Computed values

Q: What does PET-OMat-S+D3(BJ) (machine-learned potential) give for skippenite (Bi2Se2Te) [R-3m] (+0.75% biaxial strain in the (0001) plane)?
A: The frequency of the lowest Γ-point optical mode (negative values denote imaginary frequencies) is 40.70 1/cm.

Q: What does r²SCAN50 give for TeSe3O [No. 1] ((010) plane strained biaxially by -2%)?
A: The mean atomic volume is 27.5 Å3/atom.

Q: What does HISS give for SnAuAgIn [No. 119]?
A: The mean atomic volume is 20.9 Å3/atom.

Q: What does SevenNet-l3i5 (machine-learned potential) give for TaW2Mo [C2/m]?
A: The frequency of the lowest Γ-point optical mode (negative values denote imaginary frequencies) is 108.2 1/cm.

Task: estimate the r²SCAN result for GeSi6C [R3m] (at 10 GPa).
Answer: density of states within about 0.2 eV of the Fermi energy 0.036 states/eV per atom

Q: What does r²SCAN+D4 give for MgZnSi [No. 216]?
A: The density of states within about 0.4 eV of the Fermi energy is 0.079 states/eV per atom.

Q: What does GGA-PBEsol give for InAl4N5 [No. 44]?
A: The hole effective mass m_h* harmonically averaged over directions is 1.084 m_e, the G_VRH is 102.2 GPa, the Young's modulus (Voigt–Reuss–Hill average) is 259.2 GPa, the Poisson's ratio from the Hill-averaged bulk and shear moduli is 0.268 and the Vickers hardness predicted by an empirical model is 15.44 GPa.

Task: estimate the PBEsol+D3(BJ) result for zinc-blende aluminum nitride (+1.5% axial strain in the [001] direction).
Answer: energy relative to the unstrained structure 1.210 meV/atom and σ (uniaxial, tension positive) 2.721 GPa